formula & symmetry & theory & E$_f$ [eV atom⁻¹] \\
\hline
DyMn6Ge6 & P6/mmm & r2SCAN & -0.29 \\